First-principles data

Pd$_{\mathrm{Ga}}$ in α-GaN was studied in HSE, where its shortest Pd–N separation, defect charge +2 equals 1.96 angstrom, its Δr(Pd) from the lattice site, q = +2 equals 0.06 angstrom, its shortest Pd–N separation, defect charge +1 equals 1.96 angstrom, its Δr(Pd) from the lattice site, q = +1 equals 0.02 angstrom, its shortest Pd–N separation, defect charge 0 equals 2.08 angstrom and its Δr(Pd) from the lattice site, q = 0 equals 0.01 angstrom.